Computed values

ωB97M-V/C-PCM//B3LYP-D4 predicts that the reaction SiH2(NH2)-SiH3 + HF2⁻ in water that cleaves the Si-Si bond (cluster model of Si-rich nitride) (3 additional explicit H₂O, etchant at 1 mol L⁻¹, associative reaction path) (remark: this method missed its lab check; the change with temperature is unreliable) has a log10 of the Eyring rate per bond in s⁻¹ (80 °C, 1 mol/L of etchant) of 3.3.
r²SCAN predicts that an O vacancy holding one H (charge 0; as H on metal; the missing O was bonded to 2 In, 1 Ga and 1 Zn; nearest metals In at 1.9 Å, In at 2.5 Å, Zn at 2.6 Å, Ga at 2.9 Å and Zn at 3.4 Å) in underdense amorphous InGaZnO4 of density 4.75 g/cm³ (remark: not checked against measurements; a learned potential made the glass; it may ionize in a larger cell; this form is never the stable one in HSE06) has a standard deviation of the whole ESR pattern from In, Ga and H hyperfine splittings of 107.8 mT, a standard deviation of the whole ESR pattern from In, Ga and H hyperfine splittings (without the nucleus that adds most) of 37.3 mT and a participation ratio of the spin (as a share of a cell of about 170 atoms) of 0.035.
optB88-vdW//rev-vdW-DF2 gives the reaction Rh(CH2CHCH2)3* + O* → Rh(CH2CHCH2)2(CH2CHCH)* + OH* on Rh(100) (remark: this method puts whole depositions too far uphill; a bond is so stretched that an adsorbate may be little more than its pieces) a reaction energy (each species adsorbed separately) of -0.50 eV.
r²SCAN predicts that an isolated [010] nanowire with a diameter of 1.36 nm, made of TiSi (space group Pnma) (longitudinal transport at 300 K, one 36-atom Ti18Si18 unit per period) (remark: not checked against measurements; magnetic here, unlike the bulk, perhaps spuriously; functionals differ widely on its moments; another spin state competes) has a ballistic conductance of 3.44 G₀, a ballistic conductance per cross-sectional area of 0.182 ×10¹⁵ S/m², a ratio to the bulk's ballistic conductance per area of 0.725, a ratio to the bulk's conductivity (at the same constant relaxation time) of 0.280 and a share of the ballistic conductance in the majority spin channel of 44 %.
ωB97M-V/C-PCM//B3LYP-D4 predicts that the aqueous cleavage of the Si-Ge bond of Si(OH)2-Ge on an edge of a ten-atom cage cut from silicon and capped with H, as on a (100) face, with Si elsewhere (a cluster model of SiGe) by HF2⁻ (3 further explicit waters, etchant at 1 mol/L, associative path) (remark: this method missed its lab check; ωB97M-V's barriers for Ge and SiGe are far above those from measured etch rates) has a Gibbs energy barrier at 25 °C (largest rise from the reactants or any minimum reached first) of 41.0 kJ/mol and a log10 of the Eyring rate per bond in s⁻¹ (25 °C, 1 mol/L of etchant) of 5.6.
r²SCAN+rVV10 predicts that the etch step *AlF2 + *O + HF(g) + H2O(g) → *AlF2-F + *O-H + H2O(g), where F is shared with Al (HF splitting its H-F bond over AlF2 and O, with H2O as the proton's relay) on amorphous Al2O3 slab carrying 7.2 F atoms per nm² of surface (site with one Al initially bonded to two F (1.65, 1.72 Å) and two O (1.79, 1.82 Å), cell area 1.11 nm²) (remark: not checked against measurements; one patch of a glass that a learned potential made; one site of one small amorphous model; the surface is metastable, as it has a lower form) has a co-adsorption energy of both molecules before reaction (negative if bound) of -2.28 eV.
r²SCAN+rVV10 predicts that the band of the in-plane vibration of H bonded to three Ru (the higher in wavenumber of 2 such; one mode per cell) at the reacting site after the step NMe2* → MeN=CH2* + H* (earlier: NMe2 is adsorbed alone) on clean Ru(0001) (in-plane cell area of 1.0 nm²) (remark: such values missed their lab check in r2SCAN+rVV10; the product may have lower forms) has a harmonic wavenumber of 866 cm-1 and a harmonic wavenumber with D in place of H of 614 cm-1.
r²SCAN gives an O vacancy with added H near the interface of amorphous Hf0.5Zr0.5O2 on amorphous SiO2 (1.2 Å into the amorphous Hf0.5Zr0.5O2 from interface 1) (remark: one site in one model; shallow levels aren't counted; the passivant doesn't stay bonded at the defect; includes a wider rearrangement of the stack) a stable charge with the Fermi level at the VBM of amorphous Hf0.5Zr0.5O2 of 3 e and a stable charge with the Fermi level at the CBM of amorphous Hf0.5Zr0.5O2 of 1 e.
HSE06 on r²SCAN geometries gives a Zn atom (bonded to 4 O; 2.41 Å from the defect) at interstitial H (charge -1; as a hydroxyl; nearest metals Zn at 2.4 Å, Zn at 2.6 Å, Zn at 2.7 Å, Zn at 2.9 Å and Zn at 3.0 Å) in amorphous In-Zn oxide (In:Zn = 1:5) (remark: such values missed their lab check; a learned potential made the glass; it may ionize in a larger cell; metals trap two of the electrons, and in HSE06 such forms are almost never as stable as charge +1) a quadrupole coupling C_Q of ⁶⁷Zn of 17.0 MHz.
r²SCAN predicts that La in place of Hf at the (-111) twin boundary in m-HfO2 (substituting on the most open Hf site, charge -1, one solute atom per 1.32 nm²) (remark: not checked against measurements; no finite-size charge correction; the two grains differ in potential) has a segregation energy from a substitutional site in bulk HfO2 (negative if bound) of -0.67 eV.
PBEsol on HSE06 geometries gives the Si vacancy in zircon-type HfSiO4 (charge +2, spin 2, about Cs symmetry, nucleus: O with 1 O at 1.32 Å and 1 Hf at 2.27 Å, 6.44 Å from the atom with the most spin) (remark: a lower, rearranged state exists; the state is in doubt) an isotropic ¹⁷O hyperfine coupling a of -4.52 MHz, an axial ¹⁷O hyperfine coupling b (A∥ = a + 2b) of -21.1 MHz and a net spin on the atom (in its Voronoi cell) of 0.545 electrons.
HSE06 (partly with r²SCAN force constants) + T-matrix and Boltzmann transport predicts that W on Ge's site in zinc-blende GeSi (space group F-43m) (ordered model, charge -2, no free-carrier scattering) (remark: the same calculation in r2SCAN missed its lab check on dopants that give free carriers; from a small supercell, whose images affect the defect strongly; the real, disordered material conducts heat much less well) has a lattice thermal conductivity at 300 K (1e17 defects/cm³) of 132 W/(m K), a lattice thermal conductivity at 300 K (1e18 defects/cm³) of 125 W/(m K), a lattice thermal conductivity at 300 K (1e19 defects/cm³) of 92.9 W/(m K), a lattice thermal conductivity at 300 K (1e20 defects/cm³) of 43.8 W/(m K) and a lattice thermal conductivity at 300 K (1e21 defects/cm³) of 14.9 W/(m K).
HISS predicts that Au incorporated on the Al sublattice in wurtzite AlN (total magnetic moment 1 μB for q = -1 and 0 μB for q = -2) (remark: the carrier changes its orbital on the way; such barriers missed their lab check, and real ones can be far lower) has a Marcus capture barrier (electron capture at charge -1) of 2.36 eV and a Marcus capture barrier (hole capture at charge -2) of 1.98 eV.
rev-vdW-DF2 predicts that SiH2Cl2* on CsCl-structured RuSi(110), Ru/Si-terminated, precovered with 12.3 F nm⁻² (in-plane cell area 0.97 nm²) (remark: the surface itself rearranges; the layer rearranges into a lower form than its reference; an adsorbed state may be short-lived; it may split as it lands; the layer has a lower arrangement that the search missed; may include a further rebuilding of the surface) has a net Bader charge on the adsorbate of 0.17 e, a work function change on adsorption of -0.29 eV and a highest harmonic wavenumber of the adsorbate of 1750 cm-1.
HSE06 on r²SCAN geometries gives an O atom (neighbours Ga at 1.87 Å (which has 4 O), Zn at 2.03 Å (4 O), In at 2.06 Å (3 O), Zn at 2.17 Å (4 O); 3.27 Å from the defect) at an O vacancy (charge +2; the missing O was bonded to 2 In and 2 Zn; nearest metals In at 2.4 Å, In at 2.4 Å, Zn at 2.6 Å, Zn at 3.4 Å and Zn at 3.5 Å) in non-crystalline In–Ga–Zn oxide with [In]:[Ga]:[Zn] = 2:1:3 (remark: such values missed their lab check; a learned potential made the glass) a quadrupole coupling C_Q of ¹⁷O of -3.91 MHz and a field-gradient asymmetry η of 0.47.
PBEsol gives the band of the O-C stretch of CH3 bonded to O (mixed with the Si-O stretch of O bonded to Hf and Si; 2 modes per cell) at the reacting site after the step O-H* + O-Hf(OMe)3* → (O)2Hf(OMe)2* + MeOH (earlier: Hf(OMe)4 monomer binds at O-H and loses OMe as MeOH) on amorphous SiO2 with 4.1 OH/nm² (in-plane cell area of 1.5 nm²) (remark: not checked against measurements; one small patch, and a learned potential made the glass; the product may have lower forms) an infrared intensity (per cell, field normal to the surface) of 420 km/mol.